Task: estimate the HSE06 result for a hafnium atom occupying a plutonium lattice site in plutonium trihydride (PuH₃) (P-3m1, no. 164) (1 out of 12).
Answer: DOS within ~0.4 eV of EF 0.040 states/eV per atom, spin polarization ratio near the Fermi energy -0.71 %, net spin magnetic moment per cell 4.879 μB and maximum local spin moment 4.131 μB

Q: What does r2SCAN give for a neutral niobium-on-titanium antisite defect (site 2 of 2) in Ti₂HfNb₂C₅ (R3m, no. 160) (40-atom supercell)?
A: The DOS within ~0.4 eV of EF is 0.265 states/eV per atom.

Task: estimate the PBEsol result for Cr₂Ti₃CN₄ (R3m, no. 160).
Answer: DOS within ~0.4 eV of EF 0.528 states/eV per atom, spin polarization ratio near the Fermi energy 26.04 % and maximum local spin moment 2.036 μB

Task: estimate the r2SCAN+rVV10 result for Ni substituting for Ag in hcp Ag (P63/mmc) (1 in 36).
Answer: DOS within ~0.4 eV of EF 0.323 states/eV per atom

Task: estimate the vdW-DF-cx result for a neutral selenium monovacancy in In₄HgSeTe₂ (P2/m, no. 10) (32-atom supercell).
Answer: DOS within ~0.4 eV of EF 0.364 states/eV per atom

Q: What does vdW-DF give for Al substituting for Zn in LaIrZn (P31m) (1 in 9)?
A: The DOS within ~0.4 eV of EF is 0.512 states/eV per atom.

Q: What does OFR2 give for an antimony atom occupying an indium lattice site in Ni₃In (P6₃/mmc, no. 194) (1 out of 6)?
A: The DOS within ~0.4 eV of EF is 1.099 states/eV per atom, the spin polarization ratio near the Fermi energy is -11.34 % and the maximum local spin moment is 0.129 μB.

Q: What does PBEsol give for Ti₂IrCo₂PtAl₂ (P-4m2, no. 115)?
A: The DOS within ~0.4 eV of EF is 0.602 states/eV per atom, the spin polarization ratio near the Fermi energy is 17.69 % and the maximum local spin moment is 1.124 μB.

Task: estimate the r2SCAN+SOC result for a neutral tellurium monovacancy (5-fold site) in CaLa₆Te₈ (I4/mmm, no. 139) (30-atom supercell).
Answer: DOS within ~0.4 eV of EF 0.526 states/eV per atom

Task: estimate the r2SCAN result for a germanium atom occupying a gallium lattice site in Fe₃Ga₂ (R-3m, no. 166) (1 out of 14).
Answer: DOS within ~0.4 eV of EF 0.485 states/eV per atom, spin polarization ratio near the Fermi energy -41.95 %, net spin magnetic moment per cell 52.28 μB and maximum local spin moment 2.714 μB

Task: estimate the MS-B86bl result for Pt substituting for Pd in PdAl2 (Fm-3m) (6.25% Pt) (remark: doubtful).
Answer: DOS within ~0.4 eV of EF 0.340 states/eV per atom

Task: estimate the HSE06 result for a sulfur atom occupying an arsenic lattice site (next to 1 Al and 3 Ga) in Ga₂Al₂N₃As (P1, no. 1) (1 out of 4).
Answer: DOS within ~0.4 eV of EF 0.064 states/eV per atom

Task: estimate the OFR2 result for a neutral Rh vacancy in ScRhGa5 (P4/mmm) (28-atom cell).
Answer: DOS within ~0.4 eV of EF 0.344 states/eV per atom

Q: What does r2SCAN give for a neutral Ni-on-Pt antisite (site 1 of 2) in Pt4Ni3 (R3) (28-atom cell)?
A: The DOS within ~0.4 eV of EF is 1.032 states/eV per atom, the spin polarization ratio near the Fermi energy is -56.67 %, the net spin magnetic moment per cell is 17.11 μB and the maximum local spin moment is 0.999 μB.

Q: What does HSE06 give for an iron atom occupying a nickel lattice site in Ta₃Ni (Pm-3n, no. 223) (1 out of 8)?
A: The DOS within ~0.4 eV of EF is 0.643 states/eV per atom.

Task: estimate the HSE06 result for a neutral palladium monovacancy (site 2 of 3) in Sr₂Pd₄CuGe₃ (P-4m2, no. 115) (30-atom supercell).
Answer: DOS within ~0.4 eV of EF 0.430 states/eV per atom